Task: estimate the GGA-PBEsol result for Ga₂Al₂Bi₃As [No. 42].
Answer: energy of mixing from GaAlBi2 and GaAlAs2 in the P-4m2 structure 22.41 meV/atom